First-principles data

compound & symmetry & functional & result \\
\hline
SrZn$_3$ & No. 63 & r2SCAN & average Bader volume per Sr atom 21.2 Å^3; average Bader volume per Zn atom 21.8 Å^3 \\
Li$_3$IBr$_2$ & No. 44 & r²SCAN+rVV10 & average Bader volume per Li atom 3.9 Å^3; average Bader volume per I atom 56.3 Å^3; average Bader volume per Br atom 46.3 Å^3 \\
Ca$_3$AuGa$_3$Ge$_2$ & No. 189 & r2SCAN & average Bader volume per Ca atom 13.7 Å^3; average Bader volume per Au atom 27.7 Å^3; average Bader volume per Ga atom 19.8 Å^3; average Bader volume per Ge atom 29.2 Å^3 \\
Rh$_3$Zn$_5$ & No. 139 & r2SCAN & average Bader volume per Rh atom 16.7 Å^3; average Bader volume per Zn atom 11.4 Å^3 \\
Cr$_2$W$_3$O$_{12}$ & No. 148 & r²SCAN+U & average Bader volume per Cr atom 7.6 Å^3; average Bader volume per W atom 11.9 Å^3; average Bader volume per O atom 17.3 Å^3 \\
Sr$_2$Pt$_3$CuSb$_4$ & No. 115 & r2SCAN & average Bader volume per Sr atom 19.3 Å^3; average Bader volume per Pt atom 26.3 Å^3; average Bader volume per Cu atom 16.6 Å^3; average Bader volume per Sb atom 24.5 Å^3 \\
Mg$_6$Cu$_2$Al & No. 71 & r2SCAN & average Bader volume per Mg atom 8.4 Å^3; average Bader volume per Cu atom 37.5 Å^3; average Bader volume per Al atom 45.6 Å^3 \\
LiBaCuF$_6$ & No. 149 & r2SCAN & average Bader volume per Li atom 2.9 Å^3; average Bader volume per Ba atom 25.7 Å^3; average Bader volume per Cu atom 7.0 Å^3; average Bader volume per F atom 15.4 Å^3 \\
Pd$_3$Hg & No. 139 & r2SCAN & average Bader volume per Pd atom 15.7 Å^3; average Bader volume per Hg atom 17.2 Å^3 \\
NiRhPdGa & No. 216 & r2SCAN & average Bader volume per Ni atom 10.6 Å^3; average Bader volume per Rh atom 15.9 Å^3; average Bader volume per Pd atom 15.4 Å^3; average Bader volume per Ga atom 11.0 Å^3 \\
SrHfO3 & Cmcm & r2SCAN & average Bader volume per Sr atom 16.5 Å^3; average Bader volume per Hf atom 9.7 Å^3; average Bader volume per O atom 14.1 Å^3 \\
La$_2$BiNiO$_6$ & No. 14 & r²SCAN+U & average Bader volume per La atom 18.2 Å^3; average Bader volume per Bi atom 14.7 Å^3; average Bader volume per Ni atom 8.9 Å^3; average Bader volume per O atom 13.3 Å^3 \\
CaCu$_4$Al$_6$ & No. 187 & r2SCAN & average Bader volume per Ca atom 13.9 Å^3; average Bader volume per Cu atom 23.5 Å^3; average Bader volume per Al atom 10.5 Å^3 \\
C$_{12}$H$_{10}$O$_2$S$_2$ & No. 14 & r²SCAN+rVV10 & average Bader volume per C atom 10.1 Å^3; average Bader volume per H atom 6.1 Å^3; average Bader volume per O atom 18.5 Å^3; average Bader volume per S atom 23.1 Å^3 \\
PdAu$_2$Te$_4$ & No. 74 & r²SCAN+rVV10 & average Bader volume per Pd atom 17.9 Å^3; average Bader volume per Au atom 25.9 Å^3; average Bader volume per Te atom 30.1 Å^3 \\
CsCuScF$_6$ & No. 74 & r²SCAN+U & average Bader volume per Cs atom 38.9 Å^3; average Bader volume per Cu atom 8.7 Å^3; average Bader volume per Sc atom 8.1 Å^3; average Bader volume per F atom 15.5 Å^3 \\
K$_2$IrH$_2$F$_8$ & No. 14 & r2SCAN & average Bader volume per K atom 19.3 Å^3; average Bader volume per Ir atom 12.2 Å^3; average Bader volume per H atom 1.0 Å^3; average Bader volume per F atom 16.2 Å^3 \\
ordered Zr$_{0.5}$Ti$_{0.5}$Nb$_2$ & No. 10 & r2SCAN & average Bader volume per Zr atom 16.9 Å^3; average Bader volume per Ti atom 13.2 Å^3; average Bader volume per Nb atom 20.5 Å^3 \\
TlInGaBr$_3$ & No. 11 & r²SCAN+rVV10 & average Bader volume per Tl atom 32.8 Å^3; average Bader volume per In atom 28.5 Å^3; average Bader volume per Ga atom 19.8 Å^3; average Bader volume per Br atom 35.4 Å^3 \\
Sr$_2$NiF$_7$ & No. 14 & r²SCAN+U & average Bader volume per Sr atom 16.3 Å^3; average Bader volume per Ni atom 7.0 Å^3; average Bader volume per F atom 13.6 Å^3 \\
KBeInCl$_4$ & No. 11 & r²SCAN+rVV10 & average Bader volume per K atom 20.3 Å^3; average Bader volume per Be atom 1.8 Å^3; average Bader volume per In atom 30.6 Å^3; average Bader volume per Cl atom 31.3 Å^3 \\
ScFe3C & Pm-3m & r2SCAN & average Bader volume per Sc atom 10.3 Å^3; average Bader volume per Fe atom 13.3 Å^3; average Bader volume per C atom 9.8 Å^3 \\
PdCu$_{14}$Ge & No. 38 & r2SCAN & average Bader volume per Pd atom 15.2 Å^3; average Bader volume per Cu atom 11.5 Å^3; average Bader volume per Ge atom 13.9 Å^3 \\
V$_2$RhPd$_6$ & No. 12 & r2SCAN & average Bader volume per V atom 10.0 Å^3; average Bader volume per Rh atom 15.6 Å^3; average Bader volume per Pd atom 15.7 Å^3 \\